Simulation summary

Compound, Symmetry, System, Functional, Total-energy difference E − E_P3m1 [meV per atom]
2H-SiC, P6₃mc, starting from the wurtzite structure, DFT-PBE, 3.21